We ran HSE06 ΔSCF on r2SCAN+rVV10 geometries on an O atom (bonded to Mo) of intact adsorbed MoO2Cl2 on clean wz-ZnO(10$\bar{1}$0) surface (surface coverage 0.75 nm⁻²) (remark: its lab check passed, but had no case like this; partly dissociated, with a bond stretched by over 18%; at best metastable, as a reacted form is lower; less sure, as electrons probably drifted into a level that the hole pulls down) and found that its BE(O 1s) relative to E$_{vac}$ of the surface prior to adsorption (single-line experimental calibration) is 536.70 eV and its O 1s BE shift from the substrate signal is 1.33 eV.
We ran HSE06 ΔSCF on r2SCAN+rVV10 geometries on a surface O atom (bonded to 3 Hf, and to Zr of the adsorbate; 1.2 Å below the adsorbate-free surface's top heavy atom) beside the adsorbed product of the step O-Zr(NMe2)3* + H2O → O-Zr(NMe2)2(OH)* + HNMe2 (earlier: Zr(NMe2)4 binds at O-H and loses NMe2 as HNMe2) on hydroxylated ($\bar{1}$11) surface of monoclinic HfO$_2$ with 2.3 terminal and 2.3 bridging OH groups per nm² (surface coverage 0.76 nm⁻²) (remark: its lab check passed, but had no case like this; the product may have lower forms) and found that its BE(O 1s) relative to E$_{vac}$ of the surface prior to adsorption (single-line experimental calibration) is 535.23 eV and its O 1s BE shift from the substrate signal is 0.04 eV.
When a surface O atom (bonded to Si, and to Si of the adsorbate; 0.3 Å below the adsorbate-free surface's top heavy atom) beside the adsorbed product of the step O-Si(OEt)3* → O-SiH(OEt)2* + MeCH=O (earlier: Si(OEt)4 binds at O-H and loses OEt as EtOH) on (101) face of alpha-cristobalite SiO$_2$ carrying 4.9 hydroxyls per square nanometre as single silanols (surface coverage 0.61 nm⁻²) is calculated with r2SCAN ΔSCF on r2SCAN+rVV10 geometries (remark: its lab check passed, but had no case like this; the product may have lower forms), the BE(O 1s) relative to E$_{vac}$ of the surface prior to adsorption (single-line experimental calibration) is 538.16 eV, the O 1s BE shift from the substrate signal is 0.18 eV, the initial-state contribution to the substrate-referenced oxygen 1s binding-energy shift is 0.20 eV and the final-state (screening) contribution to the O 1s binding energy shift from the substrate line is -0.02 eV.
We ran r2SCAN ΔSCF on r2SCAN+rVV10 geometries on an O atom (in a molecule with no bond to the surface; bonded to C and Ir; one of 6 alike) of intact adsorbed Ir(acac)3 on hydroxylated (0001) surface of α-Al$_2$O$_3$ with a bridging OH density of 15.3 nm⁻² (surface coverage 0.73 nm⁻²) (remark: its lab check passed, but had no case like this) and found that its BE(O 1s) relative to E$_{vac}$ of the surface prior to adsorption (single-line experimental calibration) is 536.51 eV, its O 1s BE shift from the substrate signal is 2.27 eV, its initial-state contribution to the substrate-referenced oxygen 1s binding-energy shift is 2.49 eV and its final-state (screening) contribution to the O 1s binding energy shift from the substrate line is -0.22 eV.